First-principles data

A neutral Te-on-Y antisite (TeY) (5-fold site) in rhombohedral Y8CTe3S3 [R-3m, No. 166] (30-atom supercell) was studied in PBEsol, where its density of states within about 0.4 eV of the Fermi energy equals 0.432 states/eV per atom.